First-principles data

Calculations on tetragonal Ni4Rh4Pt [#139] with r²SCAN yield a mean Bader basin volume (Ni) of 10.5 Å³, a mean Bader basin volume (Rh) of 14.1 Å³ and a mean Bader basin volume (Pt) of 16.8 Å³.